First-principles data

## AlAuTa [I4mm, tetragonal]
DFT-PBEsol results
elastic-constant Debye temperature T$_{D}$: 281.8 K

## RuY [Pm$\bar{3}$m, cubic]
DFT-PBEsol results
elastic-constant Debye temperature T$_{D}$: 308.2 K

## AlGa$_{2}$B$_{2}$Sb$_{5}$ [Cm, monoclinic]
MACE-MPA-0 (machine-learned potential) results
elastic-constant Debye temperature T$_{D}$: 251.9 K

## Zn$_{4}$MgS$_{5}$ [R3m, rhombohedral]
DFT-PBEsol results
elastic-constant Debye temperature T$_{D}$: 346.3 K